* cubic ZrTc2Sb(311) surface in Fm-3m: RPBE N adsorption energy (RPBE) -1.31 eV
* LaNiC2 in Amm2, (111) surface: RPBE N adsorption energy (RPBE) -1.09 eV
* trigonal Ho3Ru2Pt(10-12) surface in P-3m1: RPBE N adsorption energy (RPBE) -1.44 eV
* ThNiCu in P-6m2, (10-11) surface: RPBE N adsorption energy (RPBE) -1.32 eV
* tetragonal LuFe2Si2(001) surface in I4/mmm: RPBE (remark: relaxed again to a c axis 8% shorter than its try's) N adsorption energy (RPBE) 0.15 eV
* Th2Rh2In in P4/mbm, (201) surface: RPBE N adsorption energy (RPBE) -1.05 eV
* tetragonal Ni2OsIr2Pt(001) surface in P4/mmm: RPBE N adsorption energy (RPBE) -0.29 eV, O adsorption energy (RPBE) 0.31 eV, RPBE adsorption energy difference E_ads(N) − E_ads(O) -0.60 eV
* tetragonal Tm2BC2(110) surface in I4/mmm: RPBE N adsorption energy (RPBE) 0.37 eV